1. solid Co(C8H8)(C5H5) (C8H8 has SMILES C1=CC=CC=CC=C1), molecular crystal, space group P21/c, Z = 4 in the primitive cell: rev-vdW-DF2 average Co–C bond length 2.049 angstrom, shortest C···H contact between neighbouring molecules 2.59 angstrom, closest approach of hydrogen atoms in different molecules 2.14 angstrom, closest approach of carbon atoms in different molecules 3.46 angstrom, shortest Co···C contact between neighbouring molecules 4.18 angstrom
2. solid phase of Co<sub>2</sub>(CO)<sub>8</sub>, molecular crystal, space group P21/m, Z = 4 in the primitive cell: rev-vdW-DF2 average Co–C bond length 1.853 angstrom, mean bridged Co-Co distance 2.545 Å, shortest O···C contact between neighbouring molecules 2.97 angstrom, closest approach of oxygen atoms in different molecules 2.97 angstrom, closest approach of carbon atoms in different molecules 3.75 angstrom, shortest Co···O contact between neighbouring molecules 3.69 angstrom
3. solid Co(C5Me5)2, molecular crystal, space group Cmce, 2 formula units per primitive cell: rev-vdW-DF2 (remark: the crystal has an imaginary mode) average Co–C bond length 2.094 angstrom, closest approach of carbon atoms in different molecules 3.42 angstrom, shortest C···H contact between neighbouring molecules 2.85 angstrom, closest approach of hydrogen atoms in different molecules 2.41 angstrom
4. solid Co(C15H27Si)(C6H10) (C15H27Si has SMILES Cc1c(C)c([Si](C)(C)C(C)(C)C)[c-](C)c1C, C6H10 has SMILES C=C(C)C(=C)C), molecular crystal, space group P-1, Z = 2 in the primitive cell, hypothetical structure based on the Rh analogue: rev-vdW-DF2 average Co–C bond length 2.031 angstrom, shortest C···H contact between neighbouring molecules 2.73 angstrom, closest approach of hydrogen atoms in different molecules 2.17 angstrom, closest approach of carbon atoms in different molecules 3.64 angstrom